DFT results

compound & space group & case & theory & remark & result \\
\hline
wurtzite GaN & P63mc & vacancy of Ga next to a vacancy of N, charge 0, atom: Ga with 3 N at 1.86 to 1.88 Å, 2.3 Å from the defect & r²SCAN & - & ground-state Bader charge of Ga 1.49 e; change in Ga Bader charge relative to the perfect crystal -0.12 e \\
pristine β-Ga2O3(010) & - & surface Ga atom (bonded to 5 O; 1.7 Å below the adsorbate-free surface's top heavy atom) beside the adsorbed product of the step HfCl4 → HfCl3* + Cl*, surface concentration Γ = 0.73 nm⁻² & r²SCAN on r²SCAN+rVV10 geometries & the surface is metastable, as it has a lower form; the product may have lower forms & Bader charge on Ga in the ground state 1.93 e; QTAIM charge of Ga in the presence of the core hole, including the hole's charge 2.29 e \\
interstitial Ga solute atom in hydrogenated amorphous silicon carbonitride SiCN:H (21% H) & - & charge state 0, averaged over cells & r²SCAN & the glass is a bond-switching model; charge or spin leaves the guest in some cells & Ga Bader charge, transition-state configuration of migration 0.68 e; N↑ − N↓ at the saddle point of migration 1 μ_B; distance between Ga and the closest neighboring atom in the activated state of migration 1.99 angstrom; network deformation energy of the glass in the activated state of the diffusion hop 1.84 eV \\
added Ga atom in a-SiBCN (8% H) & - & charge 0 e, most stable site in each amorphous cell, cell-averaged & r²SCAN & the glass is a bond-switching model; the guest binds to a flaw of the glass in some cells & electrons lost by Ga according to Bader charge analysis 1.03 e; spin moment of the whole cell (N↑ − N↓) 1 μ_B \\
InGaZnO4 & P2/m & Sc on Ga's site, Ga and Zn ordered in rows, charge 0, atom: Ga with 5 O at 1.87 to 2.18 Å, 3.3 Å from the defect & r²SCAN & - & ground-state Bader charge of Ga 1.92 e; change in Ga Bader charge relative to the perfect crystal -0.01 e \\
extra Ga atom in H-free amorphous silicon oxycarbide with 9% C & - & charge +3 e, most stable site in each amorphous cell, cell-averaged & r²SCAN & the glass is a bond-switching model & electrons lost by Ga according to Bader charge analysis 1.46 e; spin moment of the whole cell (N↑ − N↓) 0 μ_B \\
3C-GaP & - & P-on-Ga antisite (P_Ga), charge 0, atom: Ga with 4 P at 2.32 to 2.38 Å, 3.8 Å from the defect & r²SCAN & - & ground-state Bader charge of Ga 0.78 e; change in Ga Bader charge relative to the perfect crystal -0.02 e \\
bixbyite In2O3 & Ia-3 & F on O's site next to Ga on In's site, charge +1, on the In site with 6 O at 2.13 to 2.23 Å, atom: Ga with 5 O at 1.90 to 2.09 Å, part of the defect & r²SCAN & - & ground-state Bader charge of Ga 1.93 e \\
clean (0001) surface of ruthenium & - & Ga atom (in C2H5Ga; bonded to C, and to 3 Ru of the surface) of reacted GaEt3 (split into C2H5Ga (on Ru) and 2 × C2H5 (on Ru)), surface concentration Γ = 0.99 nm⁻² & r²SCAN on r²SCAN+rVV10 geometries & other products may be lower & Bader charge on Ga in the ground state 0.60 e; QTAIM charge of Ga in the presence of the core hole, including the hole's charge 0.47 e; gain in QTAIM electron population of the adsorbate due to the core hole (exaggerates the charge transfer) 1.10 \\
bare GaAs(110) & - & surface Ga atom (bonded to 3 As, and to O of the adsorbate; 0.5 Å below the adsorbate-free surface's top heavy atom) beside intact adsorbed EtOH, coverage 0.74 per nm² & r²SCAN on r²SCAN+rVV10 geometries & - & Bader charge on Ga in the ground state 0.85 e; QTAIM charge of Ga in the presence of the core hole, including the hole's charge 0.82 e \\
lone gallium adatom on suspended monolayer 1H-MoS2 with one oxygen dopant replacing an S atom of the upper face & - & binding site reached from above the sheet & r²SCAN+rVV10 & - & electrons lost by Ga according to Bader charge analysis 0.78 e; nearest-neighbor Ga–O distance 2.03 angstrom \\
an extra Ga atom in porous organosilicate glass (SiCOH) with two methyl groups to three Si & - & charge +1, mean over cells & r²SCAN & the glass is a bond-switching model & Ga Bader charge, transition-state configuration of migration 0.85 e; N↑ − N↓ at the saddle point of migration 0 μ_B; distance between Ga and the closest neighboring atom in the activated state of migration 2.25 angstrom; network deformation energy of the glass in the activated state of the diffusion hop 0.59 eV \\